Calculations on the cleavage of the Si–Ge bond by aqueous OH⁻ in the SiF<sub>3</sub>-Ge(GeH<sub>3</sub>)<sub>3</sub> cluster model of SiGe (plus 3 explicit H2O, etchant conc. 1 M, proceeding associatively) with B3LYP-D4/C-PCM (remark: this method missed its lab check; rough, as its top isn't a saddle; ωB97M-V's barriers for Ge and SiGe are far above those from measured etch rates) yield a Gibbs energy change at 25 °C on going from the structure at the foot of the ωB97M-V barrier to the one at its top of 38.4 kJ mol⁻¹.

Calculations on H<sub>3</sub>O⁺-assisted hydrolysis of InCl<sub>2</sub>(H<sub>2</sub>O)–NHIn(OH)<sub>2</sub>(H<sub>2</sub>O) (a cluster mimicking InN) at the In–N bond in water (3 additional explicit water molecules, 1 M etchant, hydrolysis) with B3LYP-D4/C-PCM (remark: this method missed its lab check; the metal has fewer neighbors than in many solids, so may react far more easily than its film; the metal may hold too few waters; ωB97M-V's barriers on metals are below measured ones; forms with a further bridge, which can be much lower, were left out) yield a Gibbs energy change at 25 °C on going from the structure at the foot of the ωB97M-V barrier to the one at its top of 68.6 kJ mol⁻¹.

Calculations on AlCl2(H2O)–PH2 + H2O (aqueous Al–P cleavage, AlP cluster model) (+3 explicit H2O, pure H2O, hydrolysis) with B3LYP-D4/C-PCM (remark: this method missed its lab check; the metal has fewer neighbors than in many solids, so may react far more easily than its film; the metal may hold too few waters; ωB97M-V's barriers on metals are below measured ones) yield a Gibbs energy change at 25 °C on going from the structure at the foot of the ωB97M-V barrier to the one at its top of 25.9 kJ mol⁻¹.

With B3LYP-D4/C-PCM, we obtain for the aqueous cleavage of the Si-O bond of Si(CH2CH2CF3)(OH)2-OSiH3 (a cluster model of a low-k film or a silane's monolayer) by OH⁻ (3 further explicit waters, etchant at 1 mol/L, associative path) (remark: this method missed its lab check) a Gibbs energy change at 25 °C on going from the structure at the foot of the ωB97M-V barrier to the one at its top of 67.0 kJ mol⁻¹.

Calculations on Zr–N bond cleavage in ZrF<sub>3</sub>-NH<sub>2</sub> (a cluster model of an oxidized zirconium nitride surface) by HF in aqueous solution (microsolvated by 3 extra waters, 1 mol/L etchant, metal binds the entering ligand first) with B3LYP-D4/C-PCM (remark: this method missed its lab check; the metal has fewer neighbors than in many solids, so may react far more easily than its film; the metal may hold too few waters; ωB97M-V's barriers on metals are below measured ones) yield a Gibbs energy change at 25 °C on going from the structure at the foot of the ωB97M-V barrier to the one at its top of 46.2 kJ mol⁻¹.

Calculations on the oxidative attack of H<sub>2</sub>SO<sub>5</sub> on the Si–Ge bond of the SiH<sub>3</sub>–GeH<sub>3</sub> cluster model of SiGe in water (one-step oxidation by 1 molar preassociated etchant with 3 added explicit waters) with B3LYP-D4/C-PCM (remark: this method missed its lab check; ωB97M-V's barriers for Ge and SiGe are far above those from measured etch rates) yield a Gibbs energy change at 25 °C on going from the structure at the foot of the ωB97M-V barrier to the one at its top of 120.1 kJ mol⁻¹.

Calculations on the aqueous cleavage of the Si-O bond of Si(OSiH3)F2-OSiH3 (a cluster model of SiO2) by water (4 further explicit waters, in pure water, associative path) with B3LYP-D4/C-PCM (remark: this method missed its lab check) yield a Gibbs energy change at 25 °C on going from the structure at the foot of the ωB97M-V barrier to the one at its top of 49.9 kJ mol⁻¹.

Calculations on the oxidative attack of Br<sub>2</sub> on the Al–N bond of the Al(OH)<sub>2</sub>(H<sub>2</sub>O)–NH<sub>2</sub> cluster model of AlN in water (microsolvated by 3 additional H2O, c(etchant) = 1 mol/L, oxidation in multiple steps) with B3LYP-D4/C-PCM (remark: this method missed its lab check; the metal has fewer neighbors than in many solids, so may react far more easily than its film; the metal may hold too few waters; ωB97M-V's barriers on metals are below measured ones) yield a Gibbs energy change at 25 °C on going from the structure at the foot of the ωB97M-V barrier to the one at its top of 92.6 kJ mol⁻¹.

Calculations on the aqueous cleavage of the Si-O bond of Si(OSiH3)F2-OSiH3 (a cluster model of SiO2) by HF2⁻ (no further explicit waters, etchant at 1 mol/L, associative path) with B3LYP-D4/C-PCM (remark: this method missed its lab check; with so few waters the barrier may be far off) yield a Gibbs energy change at 25 °C on going from the structure at the foot of the ωB97M-V barrier to the one at its top of 73.7 kJ mol⁻¹.

Calculations on the wet-chemical oxidation by H<sub>2</sub>O<sub>2</sub> of the Si-C bond of Si(OH)F<sub>2</sub>-CH<sub>2</sub>SiH<sub>3</sub>, a molecular cluster representing SiC or SiCO, in water (microsolvated by 3 additional H2O, c(etchant) = 1 mol/L, oxidation in multiple steps) with B3LYP-D4/C-PCM (remark: this method missed its lab check) yield a Gibbs energy change at 25 °C on going from the structure at the foot of the ωB97M-V barrier to the one at its top of 115.4 kJ mol⁻¹.

Calculations on the aqueous oxidation of the Si-C bond of Si(OH)F2-CH3 (a cluster model of a low-k organosilicate) by H2O2 with F⁻ (3 further explicit waters, etchant at 1 mol/L, its parts already together, multistep oxidation) with B3LYP-D4/C-PCM (remark: this method missed its lab check) yield a Gibbs energy change at 25 °C on going from the structure at the foot of the ωB97M-V barrier to the one at its top of 110.2 kJ mol⁻¹.

Calculations on the splitting of Hf(OH)<sub>2</sub>F-OHf(OH)<sub>3</sub> (HfO<sub>2</sub> model cluster) at the Hf–O bond by H<sub>2</sub>O<sub>2</sub> (its O–O bond remaining unbroken) under aqueous conditions (microsolvated by 3 extra waters, 1 mol/L etchant, metal binds the entering ligand first) with B3LYP-D4/C-PCM (remark: this method missed its lab check; the metal has fewer neighbors than in many solids, so may react far more easily than its film; the metal may hold too few waters; ωB97M-V's barriers on metals are below measured ones; forms with a further bridge, which can be much lower, were left out) yield a Gibbs energy change at 25 °C on going from the structure at the foot of the ωB97M-V barrier to the one at its top of 54.2 kJ mol⁻¹.

Calculations on the attack of aqueous HF<sub>2</sub>⁻, accompanied by NH<sub>4</sub>⁺, that breaks the Ge–Ge bond of the Ge cluster model Ge(GeH<sub>3</sub>)<sub>3</sub>-GeH<sub>3</sub> (3 more waters included explicitly, 1 mol dm⁻³ etchant with its components already associated, proceeds directly with no adduct) with B3LYP-D4/C-PCM (remark: this method missed its lab check; ωB97M-V's barriers for Ge and SiGe are far above those from measured etch rates) yield a Gibbs energy change at 25 °C on going from the structure at the foot of the ωB97M-V barrier to the one at its top of 181.5 kJ mol⁻¹.

With B3LYP-D4/C-PCM, we obtain for the Ge–H bond of the SiGe model cluster GeH<sub>2</sub>(SiH<sub>3</sub>)–H oxidized by aqueous CH3C(O)OOH in the presence of HF (one-step oxidation by 1 molar preassociated etchant with 3 added explicit waters) (remark: this method missed its lab check; B3LYP-D4 and ωB97M-V disagree, so the saddle may be misplaced; ωB97M-V's barriers for Ge and SiGe are far above those from measured etch rates) a Gibbs energy change at 25 °C on going from the structure at the foot of the ωB97M-V barrier to the one at its top of 87.7 kJ mol⁻¹.

With B3LYP-D4/C-PCM, we obtain for the aqueous cleavage of the Si-N bond of Si(OH)3-NHSi(OH)3 (a cluster model of silicon nitride) by HF2⁻ with NH4⁺ (3 further explicit waters, etchant at 1 mol/L, its parts already together, associative path) (remark: this method missed its lab check; ωB97M-V's Si-N barriers are far below those from measured etch rates) a Gibbs energy change at 25 °C on going from the structure at the foot of the ωB97M-V barrier to the one at its top of 46.6 kJ mol⁻¹.

Calculations on neutral aqueous hydrolysis of Ge(OH)<sub>3</sub>–OGe(OH)<sub>3</sub> (a cluster mimicking GeO<sub>2</sub>) at the Ge–O bond (in neat water with 2 additional explicit waters, associative route) with B3LYP-D4/C-PCM (remark: this method missed its lab check) yield a Gibbs energy change at 25 °C on going from the structure at the foot of the ωB97M-V barrier to the one at its top of 49.8 kJ mol⁻¹.

Calculations on the wet-etch reaction in which liquid water breaks the Si-Si bond of silicon modeled as a SiH(SiH<sub>3</sub>)<sub>2</sub>-SiH<sub>3</sub> cluster (direct pathway with no adduct intermediate, in pure water, 2 extra water molecules treated explicitly) with B3LYP-D4/C-PCM (remark: this method missed its lab check) yield a Gibbs energy change at 25 °C on going from the structure at the foot of the ωB97M-V barrier to the one at its top of 166.1 kJ mol⁻¹.

With B3LYP-D4/C-PCM, we obtain for the aqueous cleavage of the Si-O bond of SiF-O at a corner of the cube Si8O12, whose other corners bear H (a cluster model of SiO2) by OH⁻ (plus 3 explicit H2O, etchant conc. 1 M, proceeding associatively) (remark: this method missed its lab check) a Gibbs energy change at 25 °C on going from the structure at the foot of the ωB97M-V barrier to the one at its top of 47.9 kJ mol⁻¹.

Calculations on the Si–H bond of the SiGe model cluster SiH<sub>2</sub>(GeH<sub>3</sub>)–H oxidized by aqueous CH3C(O)OOH in the presence of HF (+3 explicit H2O, [preassociated etchant] = 1 M, stepwise oxidation) with B3LYP-D4/C-PCM (remark: this method missed its lab check) yield a Gibbs energy change at 25 °C on going from the structure at the foot of the ωB97M-V barrier to the one at its top of 125.6 kJ mol⁻¹.

With B3LYP-D4/C-PCM, we obtain for the cleavage of the V–O bond by aqueous HF<sub>2</sub>⁻ in the VO(OH)<sub>2</sub>-OVO(OH)<sub>2</sub> cluster model of V<sub>2</sub>O<sub>5</sub> (microsolvated by 3 extra waters, 1 mol/L etchant, metal binds the entering ligand first) (remark: this method missed its lab check; the metal has fewer neighbors than in many solids, so may react far more easily than its film; the metal may hold too few waters; ωB97M-V's barriers on metals are below measured ones; forms with a further bridge, which can be much lower, were left out) a Gibbs energy change at 25 °C on going from the structure at the foot of the ωB97M-V barrier to the one at its top of 30.9 kJ mol⁻¹.

With B3LYP-D4/C-PCM, we obtain for the aqueous cleavage of the Si-H bond of Si(OH)<sub>3</sub>-H by HF<sub>2</sub>⁻ with NH<sub>4</sub>⁺ (1 M pre-complexed etchant, +3 explicit H2O, associative route) (remark: this method missed its lab check) a Gibbs energy change at 25 °C on going from the structure at the foot of the ωB97M-V barrier to the one at its top of 73.5 kJ mol⁻¹.

With B3LYP-D4/C-PCM, we obtain for Ge–Ge bond scission by OH⁻ in water for the germanium model cluster Ge(OH)F<sub>2</sub>–GeH<sub>3</sub> (plus 3 explicit H2O, etchant conc. 1 M, proceeding associatively) (remark: this method missed its lab check; ωB97M-V's barriers for Ge and SiGe are far above those from measured etch rates) a Gibbs energy change at 25 °C on going from the structure at the foot of the ωB97M-V barrier to the one at its top of 133.5 kJ mol⁻¹.

With B3LYP-D4/C-PCM, we obtain for the H<sub>2</sub>O<sub>2</sub>-mediated cleavage of the Si-N bond of the silicon nitride cluster model Si(NHSiH<sub>3</sub>)<sub>2</sub>(OH)-NHSiH<sub>3</sub> in water, the O-O bond of H<sub>2</sub>O<sub>2</sub> staying intact (plus 3 explicit H2O, etchant conc. 1 M, proceeding associatively) (remark: this method missed its lab check; ωB97M-V's Si-N barriers are far below those from measured etch rates) a Gibbs energy change at 25 °C on going from the structure at the foot of the ωB97M-V barrier to the one at its top of 92.2 kJ mol⁻¹.

Calculations on the aqueous reaction Zn(OH)(H<sub>2</sub>O)<sub>2</sub>-OZn(OH)(H<sub>2</sub>O)<sub>2</sub> + H<sub>2</sub>SO<sub>4</sub> (Zn-O scission, cluster model of In, Ga, Zn or Sn oxide, e.g. IGZO, ITO) (microsolvated by 3 additional H2O, c(preassociated etchant) = 1 mol/L, entering ligand first adds to the metal center) with B3LYP-D4/C-PCM (remark: this method missed its lab check; the metal has fewer neighbors than in many solids, so may react far more easily than its film; the metal may hold too few waters; ωB97M-V's barriers on metals are below measured ones; forms with a further bridge, which can be much lower, were left out) yield a Gibbs energy change at 25 °C on going from the structure at the foot of the ωB97M-V barrier to the one at its top of 33.1 kJ mol⁻¹.